Compound, System, Method, Remark, Result
reaction Al(C2H5)* → Al* + C2H5* on Al/Cu-terminated η2-CuAl(001) (axes b < c < a), -, harmonic transition-state theory on optB88-vdW//rev-vdW-DF2, the same calculation in rev-vdW-DF2 missed its lab check on barriers, "log10 kf(200 °C) in s⁻¹ 8.8; log10 kf(300 °C) in s⁻¹ 9.3; log10 kf(400 °C) in s⁻¹ 9.7; log10 of the reverse rate constant in s⁻¹ at 300 °C, per site at unit coverages 7.6"
HCOOH* dissociation to CHOH* and O* on the Ru(0001) surface at a Cp precoverage of 1.9 nm⁻², periodic surface cell of 1.59 square nanometres, harmonic transition-state theory on optB88-vdW//rev-vdW-DF2, the same calculation in rev-vdW-DF2 missed its lab check on clean surfaces' barriers, log10 kf(200 °C) in s⁻¹ 4.4; log10 kf(300 °C) in s⁻¹ 5.8; log10 kf(400 °C) in s⁻¹ 6.7
reaction Hf(NH2)CpCl2* + H* → Hf(NH2)CpCl* + HCl* on Hf/N-terminated HfN(100), -, harmonic transition-state theory on r²SCAN+rVV10//rev-vdW-DF2, "the same calculation in rev-vdW-DF2 missed its lab check on barriers; freeing the products takes more than this barrier; only an estimate, as no saddle converged; a reactant or product has no intact minimum", log10 of the forward reaction rate per site in s⁻¹ at unit coverages and 200 °C -12.1; log10 of the forward reaction rate per site in s⁻¹ at unit coverages and 300 °C -7.6; log10 of the forward reaction rate per site in s⁻¹ at unit coverages and 400 °C -4.4
"Cl elimination from adsorbed RhCl3 to adsorbed RhCl2 on Si-terminated RhSi(011) (MnP-type, lattice axes b < a < c) carrying 15.2 H/nm²", periodic surface cell of 1.58 square nanometres, harmonic transition-state theory on optB88-vdW//rev-vdW-DF2, "the same calculation in rev-vdW-DF2 missed its lab check on clean surfaces' barriers; an adsorbed state may be short-lived; the saddle has no imaginary mode on a rigid slab; may be too fast, as any rise to the separated fragments isn't counted", log10 kf(200 °C) in s⁻¹ 4.2; log10 kf(300 °C) in s⁻¹ 5.6; log10 kf(400 °C) in s⁻¹ 6.6
reaction Zr(CH3)2Cp2* + H* → Zr(CH3)2(Cp)* + CpH* on Si-terminated ZrSi2(021) (axes c < a < b), -, harmonic transition-state theory on RPBE//rev-vdW-DF2, "the saddle is only one stage's, and another may be higher; a much lower path may exist; DFT didn't follow the whole path", "log10 of the forward reaction rate per site in s⁻¹ at unit coverages and 200 °C -15.2; log10 of the forward reaction rate per site in s⁻¹ at unit coverages and 300 °C -10.2; log10 of the forward reaction rate per site in s⁻¹ at unit coverages and 400 °C -6.7; log10 of the reverse rate constant in s⁻¹ at 300 °C, per site at unit coverages -6.5"
the reaction CH2* + O* → CH* + OH* on Ir(100), -, harmonic transition-state theory on r²SCAN+rVV10//rev-vdW-DF2, the same calculation in rev-vdW-DF2 missed its lab check on barriers; a lower minimum lies just before the saddle, log10 of the forward reaction rate per site in s⁻¹ at unit coverages and 200 °C 8.0; log10 of the forward reaction rate per site in s⁻¹ at unit coverages and 300 °C 8.8; log10 of the forward reaction rate per site in s⁻¹ at unit coverages and 400 °C 9.4
reaction ZrCp2Cl2* → ZrCpCl2* + (Cp)* on Al-terminated D023-ZrAl3(110), -, harmonic transition-state theory on rev-vdW-DF2, this method missed its lab check on barriers; DFT didn't follow the whole path, "log10 kf(200 °C) in s⁻¹ 1.5; log10 kf(300 °C) in s⁻¹ 3.6; log10 kf(400 °C) in s⁻¹ 5.1; log10 of the reverse rate constant in s⁻¹ at 300 °C, per site at unit coverages -2.1; log10 of the reaction probability per incident gas molecule at 300 °C -5.5"
reaction Ti(cyclo[CCHCHCHCHCH])(C6H6)* → Ti(C6H6)* + cyclo[CCHCHCHCHCH]* on Si/Ti-terminated C54-TiSi2(131) (axes a < b < c), -, harmonic transition-state theory on RPBE//rev-vdW-DF2, -, "log10 kf(200 °C) in s⁻¹ 5.4; log10 kf(300 °C) in s⁻¹ 6.7; log10 kf(400 °C) in s⁻¹ 7.6; log10 of the reverse rate constant in s⁻¹ at 300 °C, per site at unit coverages 6.9"
Mo((CH3)3CN)2(N(CH3)2)2* dissociating to Mo((CH3)3CN)(N(CH3)2)2* + (CH3)3CN* on Mo(321) with θ(B) = 16.2 nm⁻², periodic surface cell of 1.67 square nanometres, harmonic transition-state theory on r²SCAN+rVV10//rev-vdW-DF2, "the same calculation in rev-vdW-DF2 missed its lab check on clean surfaces' barriers; an adsorbed state may be short-lived; the barrier may be far too high, as the path may not begin at the reactant's lowest pose; the surface itself rearranges; only an estimate, as no saddle converged; may be too fast, as any rise to the separated fragments isn't counted", log10 kf(200 °C) in s⁻¹ 2.9; log10 kf(300 °C) in s⁻¹ 4.6; log10 kf(400 °C) in s⁻¹ 5.7
the reaction CNH* → NH* + C* on Si-terminated HfSi(210) (axes b < c < a), -, harmonic transition-state theory on r²SCAN+rVV10//rev-vdW-DF2, the same calculation in rev-vdW-DF2 missed its lab check on barriers; the surface itself rearranges; a much lower path may exist, "log10 kf(200 °C) in s⁻¹ -0.6; log10 kf(300 °C) in s⁻¹ 1.8; log10 kf(400 °C) in s⁻¹ 3.5; log10 of the reverse rate constant in s⁻¹ at 300 °C, per site at unit coverages -4.2"
oxygen-assisted abstraction RhH(CO)4* + O* → RhH(CO)3* + CO2* on Rh(111) precovered with 10.2 O per nm², periodic surface cell of 1.57 square nanometres, harmonic transition-state theory on RPBE//rev-vdW-DF2, "it may split as it lands; the barrier may be too high, as the path starts above the reactants' lowest state; may be too fast, as any rise to the separated fragments isn't counted", log10 of the forward reaction rate per site in s⁻¹ at unit coverages and 200 °C -2.0; log10 of the forward reaction rate per site in s⁻¹ at unit coverages and 300 °C 0.6; log10 of the forward reaction rate per site in s⁻¹ at unit coverages and 400 °C 2.4
"F atom transfer from adsorbed Al(CH3)2F to the Al-terminated Ni2Al3(10-11) surface, leaving Al(CH3)2*", -, harmonic transition-state theory on RPBE//rev-vdW-DF2, -, "log10 kf(200 °C) in s⁻¹ 8.0; log10 kf(300 °C) in s⁻¹ 8.9; log10 kf(400 °C) in s⁻¹ 9.5; log10 of the reverse rate constant in s⁻¹ at 300 °C, per site at unit coverages 10.8; log10 of the reaction probability per incident gas molecule at 300 °C 0.0"
ligand-dissociation step TiO(CH3CH(CH3)O)2* -> TiO(CH3CH(CH3)O)* + CH3CH(CH3)O* on N/Ti-terminated TiN(100), -, harmonic transition-state theory on rev-vdW-DF2, this method missed its lab check on barriers, "log10 kf(200 °C) in s⁻¹ -8.4; log10 kf(300 °C) in s⁻¹ -4.7; log10 kf(400 °C) in s⁻¹ -2.2; log10 of the reverse rate constant in s⁻¹ at 300 °C, per site at unit coverages 5.7"
elementary step Ta(CH3)2(NH)Cl2* → Ta(CH3)2NCl2* + H* on the N-terminated (10-11) surface of ε-phase TaN, -, harmonic transition-state theory on rev-vdW-DF2, "this method missed its lab check on barriers; the barrier may be far too high, as the path may not begin at the reactant's lowest pose", log10 kf(200 °C) in s⁻¹ 6.1; log10 kf(300 °C) in s⁻¹ 7.5; log10 kf(400 °C) in s⁻¹ 8.6
the reaction MoBr* → Mo* + Br* on Si-terminated hexagonal MoSi2(10-11), -, harmonic transition-state theory on rev-vdW-DF2, "this method missed its lab check on barriers; no saddle, and the path may rise further", log10 kf(200 °C) in s⁻¹ 4.7; log10 kf(300 °C) in s⁻¹ 6.1; log10 kf(400 °C) in s⁻¹ 7.1
Mo(CH3NCH2)* → Mo* + CH3NCH2* on the Si-terminated (110) surface of Mo5Si3, -, harmonic transition-state theory on rev-vdW-DF2, this method missed its lab check on barriers, "log10 kf(200 °C) in s⁻¹ -2.9; log10 kf(300 °C) in s⁻¹ -0.1; log10 kf(400 °C) in s⁻¹ 1.8; log10 of the reverse rate constant in s⁻¹ at 300 °C, per site at unit coverages 0.5"
reaction HCl* → Cl* + H* on Al/Co-terminated CoAl(110) precovered with 7.7 Cl per nm², periodic surface cell of 0.91 square nanometres, harmonic transition-state theory on RPBE//rev-vdW-DF2, "the saddle is mainly another motion than the bond's breaking; the reactant is unbound in this method, so this means little", log10 kf(200 °C) in s⁻¹ 6.0; log10 kf(300 °C) in s⁻¹ 7.0; log10 kf(400 °C) in s⁻¹ 7.8
"surface reaction RuF5* → RuF4* + F* on CsCl-type RuSi (110), Ru/Si-terminated, carrying 10.3 F per nm² beforehand", periodic surface cell of 0.97 square nanometres, harmonic transition-state theory on rev-vdW-DF2, "this method missed its lab check on clean surfaces' barriers; the surface itself rearranges; the layer rearranges into a lower form than its reference; an adsorbed state may be short-lived; the layer has a lower arrangement that the search missed; counts from the reactant's rearranged layer; the top may be too high, as its layer is in a higher form than the reactant's; the search may have missed a lower arrangement of the layer; may include a further rebuilding of the surface; the layer is metastable; no saddle was found on the path; may be too fast, as any rise to the separated fragments isn't counted", log10 kf(200 °C) in s⁻¹ 9.8; log10 kf(300 °C) in s⁻¹ 10.6; log10 kf(400 °C) in s⁻¹ 11.1
decomposition of SiF2I2* into SiFI2* and F* over Ni/Si-terminated NiSi(010) (lattice constants ordered b < a < c), -, harmonic transition-state theory on rev-vdW-DF2, "this method missed its lab check on barriers; the path may rise further; only an estimate, as no saddle converged", "log10 kf(200 °C) in s⁻¹ 10.2; log10 kf(300 °C) in s⁻¹ 10.5; log10 kf(400 °C) in s⁻¹ 10.8; log10 of the reverse rate constant in s⁻¹ at 300 °C, per site at unit coverages -0.6; log10 of the reaction probability per incident gas molecule at 300 °C -1.2"
dissociation of adsorbed CH2CHCH into adsorbed CH2CHC and H on Pt(111), -, harmonic transition-state theory on RPBE//rev-vdW-DF2, -, "log10 kf(200 °C) in s⁻¹ 8.1; log10 kf(300 °C) in s⁻¹ 9.0; log10 kf(400 °C) in s⁻¹ 9.7; log10 of the reverse rate constant in s⁻¹ at 300 °C, per site at unit coverages 7.5"
decomposition of adsorbed C5H5 to adsorbed cyclo[CCHCHCHCH] and adsorbed H over Si/Ti-terminated Ti5Si3(0001), -, harmonic transition-state theory on optB88-vdW//rev-vdW-DF2, the same calculation in rev-vdW-DF2 missed its lab check on barriers; the program warned about an electronic state, "log10 kf(200 °C) in s⁻¹ 5.4; log10 kf(300 °C) in s⁻¹ 6.7; log10 kf(400 °C) in s⁻¹ 7.7; log10 of the reverse rate constant in s⁻¹ at 300 °C, per site at unit coverages -1.5"
the reaction CH3NCH2* → CH3NCH* + H* on Al-terminated NiAl(100), -, harmonic transition-state theory on rev-vdW-DF2, this method missed its lab check on barriers, "log10 kf(200 °C) in s⁻¹ 8.2; log10 kf(300 °C) in s⁻¹ 9.2; log10 kf(400 °C) in s⁻¹ 9.9; log10 of the reverse rate constant in s⁻¹ at 300 °C, per site at unit coverages 5.4; log10 of the reaction probability per incident gas molecule at 300 °C 0.0"
reaction Al(N(CH3)2)3* → Al(N(CH3)2)2* + N(CH3)2* on Al-terminated RuAl(100) precovered with 3.1 N(CH3)2 per nm², periodic surface cell of 1.61 square nanometres, harmonic transition-state theory on rev-vdW-DF2, "this method missed its lab check on clean surfaces' barriers; the layer rearranges into a higher form than its reference, and a lower one may exist; the search may have missed a lower arrangement of the layer; may be too fast, as any rise to the separated fragments isn't counted", log10 kf(200 °C) in s⁻¹ 4.3; log10 kf(300 °C) in s⁻¹ 5.8; log10 kf(400 °C) in s⁻¹ 6.9
the reaction Al(dmap)I* → AlI* + dmap* on Al/Cu-terminated θ-CuAl2(101), dmap: 1-dimethylamino-2-propoxide, harmonic transition-state theory on RPBE//rev-vdW-DF2, -, "log10 kf(200 °C) in s⁻¹ 1.1; log10 kf(300 °C) in s⁻¹ 3.3; log10 kf(400 °C) in s⁻¹ 4.9; log10 of the reverse rate constant in s⁻¹ at 300 °C, per site at unit coverages 7.4"